First-principles data

r2SCAN predicts that amorphous Ti0.9Si0.1O2 on GaN (remark: a learned potential made the glass) has an insulator density of 2.977 g/cm³ and an insulator's optical permittivity of 4.015.
r2SCAN predicts that the InGaP2–Ti0.7Hf0.3O1.71N0.19 interface (remark: a learned potential made the glass; this method failed its lab check) has an insulator density of 5.169 g/cm³ and an insulator's optical permittivity of 4.882.
r2SCAN predicts that the 1L-WSe2–Ca0.8Si0.2O1.2 interface (remark: a learned potential made the glass; this method failed its lab check) has an insulator density of 2.894 g/cm³ and an insulator's optical permittivity of 2.987.
r2SCAN gives the SiGe–Al0.7Sm0.3O1.5 interface (remark: a learned potential made the glass; this method failed its lab check) an insulator density of 4.582 g/cm³ and an insulator's optical permittivity of 3.102.
r2SCAN predicts that the 4H-SiC–Al0.9La0.1O1.5 interface (remark: a learned potential made the glass) has an insulator density of 3.393 g/cm³ and an insulator's optical permittivity of 2.827.
r2SCAN gives amorphous Sc1O0.91N0.39 on SiGe (remark: a learned potential made the glass; this method failed its lab check) an insulator density of 3.646 g/cm³ and an insulator's optical permittivity of 5.119.
r2SCAN gives the Si–Al0.9Hf0.1O1.55 interface (remark: a learned potential made the glass; this method failed its lab check) an insulator density of 3.883 g/cm³ and an insulator's optical permittivity of 2.891.
r2SCAN gives amorphous Al0.9Ta0.1O1.6 on InP (remark: a learned potential made the glass; this method failed its lab check) an insulator density of 3.754 g/cm³ and an insulator's optical permittivity of 2.881.
r2SCAN predicts that amorphous Ti0.7Sm0.3O1.85 on 4H-SiC (remark: a learned potential made the glass) has an insulator density of 4.548 g/cm³ and an insulator's optical permittivity of 4.349.
r2SCAN predicts that the Ga2AsP–Al0.7Sc0.3O1.29N0.14 interface (remark: a learned potential made the glass; this method failed its lab check) has an insulator density of 3.286 g/cm³ and an insulator's optical permittivity of 3.414.
r2SCAN gives the GaN–AlO0.6N0.6 interface (remark: a learned potential made the glass) an insulator density of 3.007 g/cm³ and an insulator's optical permittivity of 3.534.
r2SCAN gives the GaN–Ti0.8B0.2O1.9 interface (remark: a learned potential made the glass) an insulator density of 2.844 g/cm³ and an insulator's optical permittivity of 3.871.
r2SCAN gives the GaN–Al0.6Nb0.4O1.9 interface (remark: a learned potential made the glass) an insulator density of 3.545 g/cm³ and an insulator's optical permittivity of 3.342.
r2SCAN predicts that the GaN–Al0.9P0.1O1.6 interface (remark: a learned potential made the glass) has an insulator density of 2.654 g/cm³ and an insulator's optical permittivity of 2.449.
r2SCAN predicts that the 3C-SiC–Ti0.8Al0.2O1.9 interface (remark: a learned potential made the glass; this method failed its lab check) has an insulator density of 3.165 g/cm³ and an insulator's optical permittivity of 4.156.
r2SCAN predicts that the 4H-SiC–Ti0.7Si0.3O1.22N0.52 interface (remark: a learned potential made the glass) has an insulator density of 3.204 g/cm³ and an insulator's optical permittivity of 4.787.
r2SCAN predicts that the Ge–Ti0.8Zr0.2O2 interface (remark: a learned potential made the glass; this method failed its lab check) has an insulator density of 3.674 g/cm³ and an insulator's optical permittivity of 4.590.
r2SCAN predicts that the Si–Al0.8Pr0.2O1.5 interface (remark: a learned potential made the glass; this method failed its lab check) has an insulator density of 3.734 g/cm³ and an insulator's optical permittivity of 2.915.
r2SCAN predicts that the GaN–Ti0.9Mg0.1O1.9 interface (remark: a learned potential made the glass) has an insulator density of 3.285 g/cm³ and an insulator's optical permittivity of 4.474.
r2SCAN predicts that the 4H-SiC–Al0.8Hf0.2O1.6 interface (remark: a learned potential made the glass) has an insulator density of 4.668 g/cm³ and an insulator's optical permittivity of 3.088.
r2SCAN gives the GaN–Al0.6Sc0.4O1.29N0.14 interface (remark: a learned potential made the glass) an insulator density of 3.265 g/cm³ and an insulator's optical permittivity of 3.489.
r2SCAN gives the GaN–Sr0.8Dy0.2O1.1 interface (remark: a learned potential made the glass) an insulator density of 5.049 g/cm³ and an insulator's optical permittivity of 3.395.
r2SCAN predicts that amorphous Nb1O1.52N0.65 on monolayer MoTe2 (remark: a learned potential made the glass; this method failed its lab check) has an insulator density of 4.310 g/cm³ and an insulator's optical permittivity of 5.610.
r2SCAN predicts that the Ge–Ti0.7Si0.3O1.22N0.52 interface (remark: a learned potential made the glass; this method failed its lab check) has an insulator density of 3.204 g/cm³ and an insulator's optical permittivity of 4.787.